Calculated properties

| Crystal | Space group | Case | Method | Remark | ¹⁷O A-tensor eigenvalue of smallest magnitude [MHz] | Intermediate-magnitude principal value of the ¹⁷O hyperfine tensor [MHz] | Principal component of A(¹⁷O) with the largest absolute value [MHz] | Core contribution to the ¹⁷O Fermi contact term [MHz] |
|---|---|---|---|---|---|---|---|---|
| monoclinic HfO2 | - | O_i–Sn_Hf, charge -1, spin 1/2, about C1 symmetry, nucleus: O with 1 O at 2.04 Å and 3 Hf at 2.08 to 2.20 Å, 2.04 Å from the atom with the most spin | HSE06 | this charge is never the stable one | 10.3 | 10.9 | -181 | 55.3 |
| monoclinic ZrO2 | P21/c | C on O's site next to Mg on Zr's site, charge -1, spin 1/2, on the O site with 3 Zr at a mean 2.09 Å, about C1 symmetry, nucleus: O with 4 Zr at 2.15 to 2.29 Å, 4.77 Å from the atom with the most spin | HSE06 | this charge is never the stable one | -3.13 | -3.16 | -6.46 | 0.79 |